Simulation summary

Within RPBE ΔSCF on r2SCAN+rVV10 geometries, a surface Ta atom (bonded to 5 N, and to C of the adsorbate; 0.5 Å below the adsorbate-free surface's top heavy atom) beside reacted CH3F (split into CH3 (on Ta) and F (on Ta)) on structurally distorted (100)-oriented cubic TaN with a bare surface (coverage 0.65 per nm²) (remark: its lab check passed, but had no case like this; the thin slab distorts; the surface is metastable, as it has a lower form; the slab is probably too thin, so it may be 0.4 eV off; other products may be lower) is found to have a core-level Ta 4f7/2 binding-energy shift (relative to the substrate's own line) of -0.31 eV.